Computed values

formula	system	theory	remark	log10(net TOF / s⁻¹) at 150 °C, without competing reactions	log10(net TOF / s⁻¹) at 250 °C, without competing reactions	log10(net TOF / s⁻¹) at 350 °C, without competing reactions
amorphous HfO2 with 6.7 F per nm²	reaction [C6H6N]H* + Ru(EtCp)2 → [C6H6N]Ru(EtCp)* + EtCpH (Ru(EtCp)2 = bis(ethylcyclopentadienyl)ruthenium) at a full inhibitor layer of aniline (bound by aniline → aniline*; 3.3 per nm²), 1.19 nm² cell, gas at 10 Pa	transition-state theory on optB88-vdW//r²SCAN+rVV10	not checked against measurements; a higher saddle may lie on the way; a spectator ligand has slipped on or left its metal; one patch of a glass that a learned potential made; the slab has a lower form; with estimated vibrations	-38.3	-31.2	-26.4